[r²SCAN+rVV10] isolated Si atom on a freestanding graphene monolayer with a single C vacancy defect (remark: r2SCAN+rVV10 missed the one such barrier measured): energy relative to an adatom on the pristine sheet (at the transition state for passing through) = -7.38 eV
[rev-vdW-DF2 on r²SCAN+rVV10 geometries] one Sr atom on suspended single-layer 1H-MoS₂ with a vacancy cluster of one Mo plus three nearest-neighbour S atoms, cut from the top face (remark: the same calculation in r2SCAN+rVV10 missed its lab check): energy relative to an adatom on the pristine sheet (at the transition state for passing through) = -0.49 eV